- Co3Rh in Pm-3m, on the lattice of Ir3Rh: SCAN density of states within about 0.2 eV of the Fermi level 0.907 states/eV per atom, mean Fermi velocity 3.776 10⁵ m/s, spin polarisation near the Fermi level -65.26 %, largest spin moment on one atom 2.137 μB